According to HSEsol, SnSi2 [C2/m] has a calculated VBM–CBM gap of 0.76 eV. At the PET-OMat-S (machine-learned potential) level, tetragonal NiCoSi$_4$ [No. 123] (+1% strain applied along the [001] axis) shows a lowest Γ-point phonon frequency excluding acoustic modes (imaginary reported as negative) of 162.9 cm⁻¹. According to SCAN, trigonal Zn$_3$SnO$_4$ [No. 156] has a hole effective mass (harmonic mean over directions) of 0.887 mₑ. According to PET-OMAD-S (machine-learned potential), InGa2Sb3 [P3m1] has a compression modulus of 45 GPa.